Computed values

optB86b-vdW on r2SCAN geometries run on Ta4N5 (I4/m), Bi on N's site, the lowest of the inequivalent sites, rich limits set by the pure elements or spontaneous vacancies, ignoring other compounds (remark: not checked against measurements) finished: solution energy of Bi under Ta-rich conditions, relative to bulk Bi = 6.46 eV, solution energy of Bi under N-rich conditions, relative to bulk Bi = 8.51 eV
r2SCAN run on ZB InP, substitutional N on the P site adjacent to substitutional O on the P site (N_P–O_P), charge -1, C1 but nearly Cs symmetry, local vibrational mode: the 5th highest of 5 finished: fraction of the mode's kinetic energy localized on the defect's N atom = 0.78, angular deviation from ⟨111⟩ of the motion of the nitrogen atom in the defect = 3 degrees
PBEsol ΔSCF on r2SCAN geometries run on monoclinic HfO2 (P2_1/c), substitutional Ti on the Hf site adjacent to a N interstitial defect (Ti_Hf–N_i), charge +1, atom: N with 2 O at 1.44 to 1.48 Å, 1 Ti at 2.01 Å and 2 Hf at 2.64 to 2.94 Å, part of the defect (remark: such values missed their lab check) finished: N 1s BE shift referenced to the nitrogen-on-oxygen defect with charge -1 = 5.44 eV
r2SCAN+rVV10//rev-vdW-DF2 run on dissociation of adsorbed N2O into adsorbed NO and N on CH2CHCHCH2-precovered Mo(110) (1.8 CH2CHCHCH2 per nm²), surface cell area 1.12 nm² (remark: the same calculation in rev-vdW-DF2 missed its lab check on clean surfaces' barriers; the layer rearranges into a lower form than its reference; the layer has a lower arrangement that the search missed; the layer rearranges into a higher form than its reference, and a lower one may exist) finished: ETS − E(separately adsorbed products) = 3.01 eV